Formula & Case & Theory & Remark & Detachment energy of nitrogen as a free atom when the Fermi level lies at the valence band edge of amorphous InGaZnO$_{4}$ [eV] & Binding energy of N relative to a free N atom (positive if bound), Fermi level at midgap of amorphous InGaZnO$_{4}$ [eV] \\
\hline
an O vacancy with added N near the interface of amorphous SiO2 on amorphous InGaZnO4 (model 2) & 1.3 Å into the amorphous InGaZnO4 from interface 2 & DFT-HSE06 & one site in one model; a lower structure may be missing; includes a wider rearrangement of the stack; an unsure charge correction; not checked against measurements & 7.82 & 3.89 \\